Calculated properties

Crystal & Symmetry & Theory & Result \\
\hline
CuGa$_3$Ir$_4$La$_2$ & P$\bar{4}$m2, tetragonal & DFT-r2SCAN & field gradient Vzz (La) 0.95 ×10²¹ V/m²; field gradient's asymmetry (La) 0.77; quadrupole coupling size (La) 4.75 MHz; highest NQR line (La) 0.953 MHz; field gradient Vzz (Cu) -1.84 ×10²¹ V/m²; field gradient's asymmetry (Cu) 0.00 \\
CaY2BiO6 & R3 & DFT-r2SCAN & field gradient Vzz (Ca) 1.79 ×10²¹ V/m²; field gradient's asymmetry (Ca) 0.00; quadrupole coupling size (Ca) 1.77 MHz; highest NQR line (Ca) 0.379 MHz; field gradient Vzz (Bi) -2.85 ×10²¹ V/m²; field gradient's asymmetry (Bi) 0.00 \\
Al$_4$Sc$_5$Zn & P4/mmm, tetragonal & DFT-r2SCAN & states at the Fermi level 0.44 per eV per atom \\
As$_4$Ni$_6$Y & P$\bar{6}$m2, hexagonal & DFT-r2SCAN & formation energy -0.49 eV/atom \\
Cd$_3$F$_{12}$K$_5$ & P$\bar{6}$2m, hexagonal & DFT-r2SCAN & computed whole band gap of the insulating spin 5.41 eV \\
F$_4$HgNa$_2$ & I4$_1$/amd, tetragonal & DFT-r2SCAN & electron density of states mass 0.57 m_e; effective density of conduction states at 300 K 1.1e+19 per cm³; distance to the next conduction band 2.19 eV; hole mass 2.3 m_e; hole density of states mass 10 m_e; effective density of valence states at 300 K 8.3e+20 per cm³ \\
As$_3$O$_9$Y & Cc, monoclinic & DFT-r2SCAN & electrons per atom (filled shells, O 2p) 4.9; band centre from the valence band top (filled shells, O 2p) -2.08 eV \\
U3VSb5 & P63/mcm & DFT-r2SCAN & states at the Fermi level 0.59 per eV per atom \\
Al$_5$HO$_8$ & P6$_3$mc, hexagonal & DFT-HSE06 & computed least direct gap 6.95 eV; computed band gap with spin-orbit coupling 6.94 eV \\
RbTaWO6 & Ima2 & r²SCAN shifted to the HSE06 gap & onset of direct absorption at 1 per μm 4.98 eV; computed onset above band gap 0.28 eV; onset of direct absorption at 10 per μm 5.09 eV; direct absorption at 589 nm 0.00 per μm; efficiency of an ideal solar cell 0.5 μm thick by direct absorption 0.0 % \\
Sb$_4$SeY$_5$ & Immm, orthorhombic & r²SCAN+rVV10 & absorption of a small sphere in water (400 to 700 nm) 12 μm²/μm³; absorption of a small sphere in water (700 to 1350 nm) 4.7 μm²/μm³ \\
Ag5Bi2F12 & C2/m & DFT-r2SCAN & field gradient Vzz (Bi) 13.3 ×10²¹ V/m²; field gradient's asymmetry (Bi) 0.57; quadrupole coupling size (Bi) 135 MHz; highest NQR line (Bi) 22.0 MHz \\
Ca$_3$Pd$_8$Pt & R$\bar{3}$m, rhombohedral & DFT-r2SCAN & elastic constant (C11) 186 GPa; elastic constant (C12) 91.3 GPa; elastic constant (C13) 83.7 GPa; elastic constant (C33) 208 GPa; elastic constant (C44) 37.7 GPa; elastic constant (C14) 7.3 GPa \\
Fe$_{16}$O$_{43}$Sr$_{16}$ & P$\bar{1}$, triclinic & r²SCAN+U & volume 12.6 Å³/atom \\
AgCrS$_4$Zr & Imma, orthorhombic & DFT-r2SCAN & bulk modulus 79 GPa \\
C$_{16}$H$_8$Br$_2$F$_4$N$_2$ & P$\bar{1}$, triclinic & r²SCAN+rVV10 & electron mass (at 15° from [111]) 6.2 m_e; electron mass (at 8° from [01−1]) 8.4 m_e; electron mass (at 12° from a) 25 m_e \\
Co$_2$Ge$_2$Ni & Pmma, orthorhombic & DFT-r2SCAN & bulk modulus 191 GPa \\
Y3Ni2Sn7 & Cmmm & DFT-r2SCAN & field gradient Vzz (Ni) 0.64 ×10²¹ V/m²; field gradient's asymmetry (Ni) 0.46; quadrupole coupling size (Ni) 2.52 MHz; highest NQR line (Ni) 1.30 MHz \\
Ac$_3$Cr$_2$LiO$_9$ & C2, monoclinic & r²SCAN+U & energy above hull 0.0 meV/atom; density 8.62 g/cm³; formation energy with spin-orbit coupling -3.047 eV/atom \\
IrSiTi & P$\bar{6}$2m, hexagonal & DFT-r2SCAN & unscreened plasma energy of free electrons 2.34 eV; least unscreened plasma energy over polarisations 1.88 eV; lowest plasmon 9.02 eV; sunlight absorbed by an opaque piece 47 %; daylight through a 10 nm film 22 %; width of hyperbolic range 0.00 eV \\
Bi$_3$Mg$_4$Na & R$\bar{3}$m, rhombohedral & r²SCAN+rVV10 & electron mass (in the ab plane) 0.070 m_e; electron mass (along c) 0.12 m_e \\
Y3Rh2Ge2 & Pbcm & DFT-r2SCAN & plasma frequency 2.08 eV; rms Fermi velocity 2.50 ×10⁵ m/s; resistivity times mean free path 30.8 ×10⁻¹⁶ Ω m²; lowest plasma frequency 1.61 eV; highest plasma frequency 2.77 eV; resistivity times mean free path along best axis 19.3 ×10⁻¹⁶ Ω m² \\
AlGaGe$_2$Sr$_3$ & Imm2, orthorhombic & DFT-r2SCAN & states at the Fermi level per eV per atom of its element (Sr 4d) 0.34; states at the Fermi level per eV per atom of its element (Ga 4s) 0.038; states at the Fermi level per eV per atom of its element (Ga 4p) 0.20; states at the Fermi level per eV per atom of its element (Al 3p) 0.19; states at the Fermi level per eV per atom of its element (Ge 4s) 0.002; states at the Fermi level per eV per atom of its element (Ge 4p) 0.14 \\
AlBr$_7$Zr & Pc, monoclinic & r²SCAN+rVV10 & formation energy -1.40 eV/atom \\
orthorhombic Pt2TmSi & Pnma & DFT-r2SCAN & states at Fermi level with spin-orbit coupling 0.33 per eV per atom \\
Ag$_2$Br$_8$Se & P$\bar{1}$, triclinic & r²SCAN+rVV10 & formation energy -0.19 eV/atom \\
Ir$_5$Nb$_2$Ni & Amm2, orthorhombic & DFT-r2SCAN & states at the Fermi level per eV per atom of its element (Nb 4d) 0.20; states at the Fermi level per eV per atom of its element (Ni 3d) 0.86; states at the Fermi level per eV per atom of its element (Ir 5d) 0.49 \\
CoFe$_2$GaN & P4/mmm, tetragonal & DFT-r2SCAN & mean Bader charge (Fe) 0.56 e; mean Bader charge (Co) 0.30 e; mean Bader charge (Ga) 0.04 e; mean Bader charge (N) -1.45 e \\
O$_9$Ru$_2$ScSr$_3$ & P$\bar{3}$m1, trigonal & DFT-r2SCAN & net magnetic moment 0.00 μB/atom \\
Cd$_2$InO$_6$Pa & R3, rhombohedral & DFT-r2SCAN & electrons per atom (filled shells, Cd 4d) 9.9; band centre from the valence band top (filled shells, Cd 4d) -6.54 eV; electrons per atom (filled shells, In 5s) 0.6; band centre from the valence band top (filled shells, In 5s) -4.81 eV; electrons per atom (filled shells, In 5p) 0.7; band centre from the valence band top (filled shells, In 5p) -3.15 eV \\
ScSn$_2$YZn$_2$ & P6$_3$/mmc, hexagonal & DFT-r2SCAN & reflectance (450 nm) 48 %; reflectance (550 nm) 52 %; reflectance (633 nm) 56 %; reflectance (650 nm) 56 % \\
La2Rh2In3 & C2/m & DFT-r2SCAN & volume 23.4 Å³/atom \\